First-principles data

formula  system  functional  remark  solution energy (taking up corundum and HF and giving off monoclinic HfO2 and H2O) [eV per Al]
a free-standing (101) film of 6 cation layers cut from tetragonal (P42/nmc) HfO2  indexed on a 3.6 × 3.6 × 5.2 Å cell, bare, doped with 1 Al for Hf and 1 F for O per 45 Å² cell, dopants in the outermost cation layer  one-shot HSE06 on r2SCAN+rVV10 orbitals and geometries  not checked against measurements; the doped film is only metastable  -0.956